Simulation summary

harmonic transition-state theory on r²SCAN+rVV10//rev-vdW-DF2 predicts that the reaction SiH3CH3* → CH3* + SiH3* on Ni/Si-terminated NiSi(010) (axes b < a < c) (remark: the same calculation in rev-vdW-DF2 missed its lab check on barriers; a pose with a barely broken bond is lower) has a log10 of the backward rate constant in s⁻¹ (300 °C, per site at unit coverages) of 0.3.

harmonic transition-state theory on r²SCAN+rVV10//rev-vdW-DF2 predicts that the surface reaction SiI3CH3(ad) → CH3(ad) + SiI3(ad) on Si-terminated TiSi2(021) (C49 phase, axis order a < c < b) (remark: the same calculation in rev-vdW-DF2 missed its lab check on barriers; the surface itself rearranges; an adsorbate has partly split; a lower path, on which other bonds change too, may exist; only an estimate, as no saddle converged) has a log10 of the backward rate constant in s⁻¹ (300 °C, per site at unit coverages) of -3.6.

harmonic transition-state theory on optB88-vdW//rev-vdW-DF2 predicts that the reaction SiH3CH3* → SiH2CH3* + H* on Si-terminated PtSi(011) (axes b < a < c) precovered with 15.8 Si per nm² (1.58 nm² cell) (remark: the same calculation in rev-vdW-DF2 missed its lab check on clean surfaces' barriers; the surface itself rearranges; the layer rearranges into a lower form than its reference; an adsorbed state may be short-lived; the search may have missed a lower arrangement of the layer) has a log10 of the backward rate constant in s⁻¹ (300 °C, per site at unit coverages) of -6.8.

harmonic transition-state theory on RPBE//rev-vdW-DF2 predicts that the elementary step SiCl3N(C(CH3)(NCH3))(CH3)* → SiCl3* + Me-amd* on CoSi2(110) with mixed Co/Si termination (Me-amd: N,N'-dimethylacetamidinate) (remark: the saddle is mainly another motion than the bond's breaking) has a log10 of the backward rate constant in s⁻¹ (300 °C, per site at unit coverages) of -12.6 and a log10 of the reaction probability per collision from the gas (300 °C) of -26.6.

harmonic transition-state theory on rev-vdW-DF2 predicts that the reaction MoCp(NO)* → Mo(Cp)* + NO* on Mo(110) (remark: this method missed its lab check on barriers; an adsorbate's ring lies on the surface, and has nearly left its metal; only an estimate, as no saddle converged) has a log10 of the backward rate constant in s⁻¹ (300 °C, per site at unit coverages) of 5.5.

harmonic transition-state theory on RPBE//rev-vdW-DF2 predicts that the reaction Si2H6* → 2 SiH3* on Si-terminated IrSi(011) (axes b < a < c) precovered with 4.4 PF3 per nm² (1.57 nm² cell) (remark: an adsorbed state may be short-lived; only an estimate, as no saddle converged; further bonds break past the saddle) has a log10 of the backward rate constant in s⁻¹ (300 °C, per site at unit coverages) of -1.4.

harmonic transition-state theory on RPBE//rev-vdW-DF2 gives the bond-breaking step N2O* → NO* + nitrogen adatom on iridium (111) with a preadsorbed CO density of 7.8 nm⁻² (1.03 nm² cell) (remark: the barrier may be too high, as the path starts above the reactants' lowest state; the layer rearranges into a higher form than its reference, and a lower one may exist) a log10 of the backward rate constant in s⁻¹ (300 °C, per site at unit coverages) of 1.6 and a log10 of the reaction probability per collision from the gas (300 °C, if the layer doesn't block it) of -17.8.

harmonic transition-state theory on rev-vdW-DF2 gives the reaction RhCl(CO)2* + B* → Rh(CO)2* + BCl* on the Rh(111) surface (remark: this method missed its lab check on barriers; a ligand is bound by another atom than usual) a log10 of the backward rate constant in s⁻¹ (300 °C, per site at unit coverages) of 4.9.

harmonic transition-state theory on rev-vdW-DF2 predicts that the reaction CH3C(CH)CH* → CH3C(C)CH* + H* on Al/Cu-terminated θ-CuAl2(101) (remark: this method missed its lab check on barriers) has a log10 of the backward rate constant in s⁻¹ (300 °C, per site at unit coverages) of 4.2.

harmonic transition-state theory on optB88-vdW//rev-vdW-DF2 gives Ni(PF3)3(a) → Ni(PF3)2(a) + PF3(a) at the Al-terminated Ni2Al3(10-11) surface (remark: the same calculation in rev-vdW-DF2 missed its lab check on barriers; an adsorbate has partly split; no saddle was found on the path) a log10 of the backward rate constant in s⁻¹ (300 °C, per site at unit coverages) of -5.3.

harmonic transition-state theory on RPBE//rev-vdW-DF2 gives the reaction Ta(Cp)* → Ta* + (Cp)* on Si-terminated TaSi2(10-12) precovered with 15.7 Si per nm² (1.53 nm² cell) (remark: the surface itself rearranges; the layer rearranges into a lower form than its reference; an adsorbed state may be short-lived; the layer has a lower arrangement that the search missed; the layer is metastable; DFT didn't follow the whole path) a log10 of the backward rate constant in s⁻¹ (300 °C, per site at unit coverages) of -2.3.

harmonic transition-state theory on rev-vdW-DF2 gives the bond scission step CoCl2* → CoCl* + Cl* on the Co/Si-terminated (100) facet of CoSi at an initial coverage of 15.4 H* per nm² (1.17 nm² cell) (remark: this method missed its lab check on clean surfaces' barriers; the program warned about an electronic state; the barrier may be too high, as the path starts above the reactants' lowest state) a log10 of the backward rate constant in s⁻¹ (300 °C, per site at unit coverages) of 6.6.